{"formula": "orthorhombic PtSi", "sg": "Pnma, No. 62", "case": "substitutional gallium impurity at the silicon site (GaSi), 25% Ga", "xc": "DFT-r2SCAN", "cell length a [angstrom]": 5.606, "b lattice parameter [angstrom]": 3.592, "lattice constant c [angstrom]": 6.055, "mean dopant-site bond length (CN = 8) [angstrom]": 2.645, "volume change per atom [%]": 0.951}
{"formula": "(100) Sc2Se3 surface", "sg": "P21/m, No. 11", "case": "13.0 Å film", "xc": "DFT-HSE06", "electron affinity χ [eV]": 5.31}
{"formula": "Ti3PtC2", "sg": "P63/mmc, No. 194", "case": "neutral missing carbon atom (VC), 48-atom cell, from the pure elements", "xc": "DFT-HSE06", "remark": "doubtful: it includes the strain energy of another functional's geometry", "energy of formation [eV]": 2.31}
{"formula": "CdTiO3", "sg": "Pmc21, No. 26", "case": "substitutional indium impurity at the titanium site (InTi), 1 in 8", "xc": "DFT-r2SCAN", "total magnetization of the cell [μB]": 0.928, "largest local magnetic moment (spin contribution) [μB]": 0.131}